Simulation summary

bare Co(0001), bis(ethylcyclopentadienyl)ruthenium adsorbed on a full inhibitor layer of (dimethylamino)trimethylsilane (bound by SiMe3(NMe2) → SiC5H14N* + ½ H2; 2.0 per nm²), 1.47 nm² cell by transition-state theory on rev-vdW-DF2//r2SCAN+rVV10 (remark: not checked against measurements; with estimated vibrations) => Arrhenius activation energy of molecular desorption (250 °C) 0.68 eV, log10 of the rate constant of molecular desorption in s⁻¹ (150 °C) 10.2, log10 of the rate constant of molecular desorption in s⁻¹ (250 °C) 11.7, log10 of the rate constant of molecular desorption in s⁻¹ (350 °C) 12.8
amorphous SiO2 with 4.1 OH/nm², H2O adsorbed on a full inhibitor layer of HCOOH (bound by HCOOH + OH* → CHO2* + H2O; 4.1 per nm²), surface cell area 1.45 nm² by transition-state theory on rev-vdW-DF2//r2SCAN+rVV10 (remark: r2SCAN+rVV10 missed its lab check on layers' densities and losses; one patch of a glass that a learned potential made; the reference surface relaxed to a lower form; the slab has a lower form) => Arrhenius activation energy of molecular desorption (250 °C) 0.39 eV, log10 of the rate constant of molecular desorption in s⁻¹ (150 °C) 10.2, log10 of the rate constant of molecular desorption in s⁻¹ (250 °C) 11.2, log10 of the rate constant of molecular desorption in s⁻¹ (350 °C) 11.7, log10 of the rate constant of molecular desorption in s⁻¹ (450 °C) 12.2
amorphous Ta2O5 with 4.7 OH per nm², MoCl5 adsorbed on a full inhibitor layer of bis(dimethylamino)dimethylsilane (bound by SiMe2(NMe2)2 + H* → SiC4H12N* + C2H7N; 3.1 per nm²), less one molecule per cell,, 1.27 nm² cell by transition-state theory on r2SCAN+rVV10 (remark: not checked against measurements; one patch of a glass that a learned potential made; the adsorbed precursor is ionized, so this holds only at about one per cell; the slab has a lower form; with estimated vibrations) => Arrhenius activation energy of molecular desorption (400 °C) 0.87 eV, log10 of the prefactor of molecular desorption in s⁻¹ (400 °C) 16.5, log10 of the rate constant of molecular desorption in s⁻¹ (250 °C) 8.2, log10 of the rate constant of molecular desorption in s⁻¹ (400 °C) 10.1, log10 of the rate constant of molecular desorption in s⁻¹ (550 °C) 11.2
TiN (100), bare, MoO2Cl2 adsorbed on a full inhibitor layer of trichloro(propyl)silane (bound by Si(nPr)Cl3 → SiC3H7Cl2* + Cl*; 1.7 per nm²), less one molecule per cell,, surface cell area 1.78 nm² by transition-state theory on r2SCAN+rVV10 (remark: not checked against measurements; its electronic state is in doubt; with estimated vibrations) => Arrhenius activation energy of molecular desorption (400 °C) 4.24 eV, log10 of the prefactor of molecular desorption in s⁻¹ (400 °C) 19.1, log10 of the rate constant of molecular desorption in s⁻¹ (250 °C) -21.7, log10 of the rate constant of molecular desorption in s⁻¹ (400 °C) -12.6, log10 of the rate constant of molecular desorption in s⁻¹ (550 °C) -6.8
a-Si3N4 with 4.3 NH2/nm² and 4.3 NH/nm², RuO4 adsorbed on a full inhibitor layer of CF3COOH (bound by CF3COOH + NH2* → C2O2F3* + NH3; 3.4 per nm²), surface cell area 1.16 nm² by transition-state theory on HSE06-D3(BJ)//r2SCAN+rVV10 (remark: not checked against measurements; one patch of a glass that a learned potential made; the slab has a lower form; with estimated vibrations) => Arrhenius activation energy of molecular desorption (250 °C) 0.39 eV, log10 of the rate constant of molecular desorption in s⁻¹ (150 °C) 10.7, log10 of the rate constant of molecular desorption in s⁻¹ (250 °C) 11.6, log10 of the rate constant of molecular desorption in s⁻¹ (350 °C) 12.2
clean Ru(0001), N,N-dimethylaniline adsorbed, surface cell area 1.01 nm² by transition-state theory on optB88-vdW//r2SCAN+rVV10 (remark: not checked against measurements) => Arrhenius activation energy of molecular desorption (250 °C) 2.86 eV, log10 of the rate constant of molecular desorption in s⁻¹ (150 °C) -14.1, log10 of the rate constant of molecular desorption in s⁻¹ (250 °C) -7.5, log10 of the rate constant of molecular desorption in s⁻¹ (350 °C) -3.1, log10 of the rate constant of molecular desorption in s⁻¹ (450 °C) 0.0
clean C54-TiSi2(001), HfCl4 adsorbed on a full inhibitor layer of pyridine (bound by pyridine → C5H4N* + H*; 3.8 per nm²), surface cell area 1.57 nm² by transition-state theory on r2SCAN+rVV10 (remark: not checked against measurements; the slab has a lower form; with estimated vibrations) => Arrhenius activation energy of molecular desorption (250 °C) 0.52 eV, log10 of the prefactor of molecular desorption in s⁻¹ (250 °C) 17.6, log10 of the rate constant of molecular desorption in s⁻¹ (150 °C) 11.4, log10 of the rate constant of molecular desorption in s⁻¹ (250 °C) 12.6
amorphous HfO2 with 6.7 OH/nm², tetrakis(dimethylamido)hafnium adsorbed on a full inhibitor layer of benzenethiol (bound by PhSH + OH* → C6H5S* + H2O; 4.2 per nm²), surface cell area 1.19 nm² by transition-state theory on ωB97M-V//r2SCAN+rVV10 (remark: not checked against measurements; one patch of a glass that a learned potential made; with estimated vibrations) => Arrhenius activation energy of molecular desorption (250 °C) 0.72 eV, log10 of the rate constant of molecular desorption in s⁻¹ (150 °C) 10.5, log10 of the rate constant of molecular desorption in s⁻¹ (250 °C) 12.2
amorphous Al2O3 with 7.2 OH/nm², MoCl5 adsorbed on a full inhibitor layer of trichloro(propyl)silane (bound by Si(nPr)Cl3 + H* → SiC3H7Cl2* + HCl; 2.7 per nm²), surface cell area 1.11 nm² by transition-state theory on rev-vdW-DF2//r2SCAN+rVV10 (remark: not checked against measurements; one patch of a glass that a learned potential made; the slab has a lower form; with estimated vibrations) => Arrhenius activation energy of molecular desorption (400 °C) 0.57 eV, log10 of the rate constant of molecular desorption in s⁻¹ (250 °C) 11.0, log10 of the rate constant of molecular desorption in s⁻¹ (400 °C) 12.3, log10 of the rate constant of molecular desorption in s⁻¹ (550 °C) 13.1
bare Mo(110), MoO2Cl2 adsorbed on a full inhibitor layer of diethyl sulfide (bound by Et2S → C2H5S* + C2H5*; 2.6 per nm²), 1.54 nm² cell by transition-state theory on r2SCAN+rVV10 (remark: not checked against measurements; the inhibitors move aside, over an unknown barrier; with estimated vibrations) => Arrhenius activation energy of molecular desorption (400 °C) 3.92 eV, log10 of the prefactor of molecular desorption in s⁻¹ (400 °C) 18.2, log10 of the rate constant of molecular desorption in s⁻¹ (250 °C) -19.7, log10 of the rate constant of molecular desorption in s⁻¹ (400 °C) -11.2, log10 of the rate constant of molecular desorption in s⁻¹ (550 °C) -5.9
clean W(110), phenylphosphonic acid adsorbed, surface cell area 1.13 nm² by transition-state theory on rev-vdW-DF2//r2SCAN+rVV10 (remark: this method missed its lab check on desorption) => Arrhenius activation energy of molecular desorption (250 °C) 3.94 eV, log10 of the rate constant of molecular desorption in s⁻¹ (150 °C) -26.6, log10 of the rate constant of molecular desorption in s⁻¹ (250 °C) -17.6, log10 of the rate constant of molecular desorption in s⁻¹ (350 °C) -11.5, log10 of the rate constant of molecular desorption in s⁻¹ (450 °C) -7.1
bare Cu(111), 1,2,4-triazole adsorbed, 0.88 nm² cell by transition-state theory on optB88-vdW//r2SCAN+rVV10 (remark: not checked against measurements) => Arrhenius activation energy of molecular desorption (250 °C) 0.70 eV, log10 of the rate constant of molecular desorption in s⁻¹ (150 °C) 8.1, log10 of the rate constant of molecular desorption in s⁻¹ (250 °C) 9.7, log10 of the rate constant of molecular desorption in s⁻¹ (350 °C) 10.8, log10 of the rate constant of molecular desorption in s⁻¹ (450 °C) 11.6